DFT results

Calculations on a Mo atom (bonded to 5 Cl, and to 2 Mo of the surface) of intact adsorbed MoCl5 on bare Mo(110) surface (surface coverage 0.89 nm⁻²) with RPBE ΔSCF on r2SCAN+rVV10 geometries (remark: its lab check passed, but had no case like this; may be in another magnetic state; at best metastable, as a reacted form is lower; less sure for a transition metal in a compound) yield a binding energy of the Mo 3d5/2 photoemission line (zero at the Fermi level, calibrated using one measured line) of 227.99 eV and an E_B(Mo 3d5/2) − E_B(substrate Mo 3d5/2) of 0.09 eV.